DFT results

formula; space group; system; method; remark; result
Ni3 Pt1 Si4; P21/m; at a temperature of 600 K; DFT-r2SCAN; "metallic, and in good metals electrons carry most of the heat; by r2SCAN, their part is 44 W/(m K) at 300 K; the lattice part leaves out scattering by electrons, so may be too high"; "κ_lat (a axis) 2.4 W/mK; lattice thermal conductivity along the b axis 2.8 W/mK; lattice thermal conductivity along [001] 2.4 W/mK"
B6 F2 O11 Sr3; P21; -; DFT-r2SCAN; -; "effective e_33 along the optimum direction 0.24 C m⁻²; largest longitudinal piezoelectric charge coefficient 2.5 pC/N; largest shear component of the piezoelectric strain tensor 5.5 pC/N; hydrostatic d coefficient magnitude 1.1 pC/N; maximum g_33 over all directions 35.3 mV m/N; largest squared thickness coupling factor 0.6 %"
In1 Se3; P1; -; r2SCAN+rVV10 and r2SCAN; signs depend on the cell's orientation; "piezoelectric coefficient d31 2.7 pC/N; piezoelectric coefficient d32 0.8 pC/N; piezoelectric coefficient d33 -5.1 pC/N; piezoelectric coefficient d34 -66.1 pC/N; piezoelectric coefficient d35 -6.2 pC/N; piezoelectric coefficient d36 2.5 pC/N"
Ba2 Se4 Ti1; P21/m; at a temperature of 300 K; r2SCAN+rVV10; -; "lattice thermal conductivity 0.83 W/mK; lattice thermal conductivity without isotope scattering 0.84 W/mK; κ_lat (grain size 100 nm) 0.69 W/mK; lattice component of thermal diffusivity 0.65 mm²/s; volumetric specific heat at constant volume 1.27 MJ/(m³ K); heat-capacity-weighted relative anharmonic linewidth (% of phonon frequency) 3.0"
Ag1 Se2 Y1; P-421m; conduction electrons; r2SCAN + SOC; -; "absolute Seebeck coefficient S(T = 600 K) at doping level N = 1e+18 cm⁻³ -482 μV/K; absolute Seebeck coefficient S(T = 600 K) at doping level N = 1e+19 cm⁻³ -289 μV/K; absolute Seebeck coefficient S(T = 600 K) at doping level N = 1e+20 cm⁻³ -137 μV/K; absolute Seebeck coefficient S(T = 600 K) at doping level N = 1e+21 cm⁻³ -96 μV/K"
MnTa2Se4; C2/m; at 300 K; DFT-r2SCAN; "metallic, and in good metals electrons carry most of the heat; the lattice part leaves out scattering by electrons, so may be too high"; "κ_lat (a axis) 2.0 W/mK; lattice thermal conductivity along the b axis 4.3 W/mK; lattice thermal conductivity along [001] 3.4 W/mK"
ordered TiGa0.75Al0.25; Pmmm; -; DFT-r2SCAN; -; bulk resistivity at room temperature 16.0 μΩ-cm
Bi2Al4O9; Pbam; -; DFT-r2SCAN; -; "S11 at 0 K 6.80 1/TPa; S22 at 0 K 6.28 1/TPa; S33 at 0 K 4.44 1/TPa; S12 at 0 K -2.55 1/TPa; S13 at 0 K -0.88 1/TPa; S23 at 0 K -1.11 1/TPa"